Calculated properties

We ran RPBE on a single Mo adatom on the Co(0001) surface whose outermost layer is one-quarter Zn (remark: the added element's arrangement is assumed) and found that its closest Co separation at the diffusion saddle point (lowest-barrier hop) is 2.17 angstrom, its transition-state height above the clean surface's topmost atom, for the lowest-barrier hop is 1.53 angstrom, its Bader partial charge at the lowest-barrier hop's transition state is 0.34 e and its magnitude of the adatom's Hirshfeld magnetic moment (spin only) at the easiest hop's transition state is 3.00 μB.